Task: estimate the r2SCAN meta-GGA result for PtAuAl2 [P4mm].
Answer: Pt 5d projected DOS at the Fermi level (states/eV per Pt atom) 0.16, Au 5d projected DOS at the Fermi level (states/eV per Au atom) 0.047 and Al 3p projected DOS at the Fermi level (states/eV per Al atom) 0.27